DFT results

## SrCo2Pb2 (I4/mmm)
r2SCAN results
electronic density of states near the Fermi level (within about 0.2 eV): 0.537 states/eV per atom

## rhombohedral Ti3VCN3 (R3m)
r2SCAN results
electronic density of states near the Fermi level (within about 0.2 eV): 0.414 states/eV per atom

## GaSb (Fm-3m)
HISS results
electronic density of states near the Fermi level (within about 0.2 eV): 0.475 states/eV per atom
average band velocity magnitude at EF: 12.80 10⁵ m/s

## rhombohedral SrFeF6 (R-3)
SOGGA11 results
remark: doubtful: the average over energy may be far from the value at the Fermi level itself, and can even change the other way
electronic density of states near the Fermi level (within about 0.2 eV): 1.012 states/eV per atom

## HfGaZn (Imma)
r²SCAN+SOC results
electronic density of states near the Fermi level (within about 0.2 eV): 0.506 states/eV per atom

## orthorhombic CaScGe2 (Amm2)
AM05 results
electronic density of states near the Fermi level (within about 0.2 eV): 0.599 states/eV per atom
average band velocity magnitude at EF: 3.672 10⁵ m/s

## tetragonal ordered HgSn0.5Si0.5Bi2 (I-4)
SCAN results
electronic density of states near the Fermi level (within about 0.2 eV): 0.159 states/eV per atom

## orthorhombic CaAg4P2 (Cmmm)
TPSS results
electronic density of states near the Fermi level (within about 0.2 eV): 0.258 states/eV per atom

## trigonal ordered Ga0.75Al0.25P0.5Sb0.5 (P3m1)
r2SCAN results
electronic density of states near the Fermi level (within about 0.2 eV): 0.024 states/eV per atom

## orthorhombic Y2Cu2In (Immm)
r²SCAN+D3(BJ) results
electronic density of states near the Fermi level (within about 0.2 eV): 0.732 states/eV per atom

## cubic LiRh2In (Fm-3m)
r2SCAN results
electronic density of states near the Fermi level (within about 0.2 eV): 0.608 states/eV per atom
average band velocity magnitude at EF: 5.991 10⁵ m/s

## tetragonal WPtAu (I4mm)
r²SCAN+rVV10 results
electronic density of states near the Fermi level (within about 0.2 eV): 0.482 states/eV per atom
average band velocity magnitude at EF: 6.022 10⁵ m/s
polarization-averaged intraband plasma energy: 5.864 eV
in-plane Drude plasma frequency: 6.248 eV
mean ρ0 × λ over crystal directions: 10.05 10⁻¹⁶ Ω m²
ab-plane ρ × λ: 8.915 10⁻¹⁶ Ω m²